Computed values

| crystal | system | functional | remark | isotropic hyperfine parameter a for ¹⁷O [MHz] | ¹⁷O anisotropic HFCC A_aniso (A∥ = A_iso + 2A_aniso) [MHz] |
|---|---|---|---|---|---|
| alpha-quartz silica | Cu_i-C_Si associate, charge 0, spin 1/2, about C2 symmetry, nucleus: O with 2 Si at 1.61 Å, 3.14 Å from the atom with the most spin, mean of 2 alike | r²SCAN on HSE06 geometries | in a test radical the isotropic part was over 25% off the all-electron value | -1.43 | -0.59 |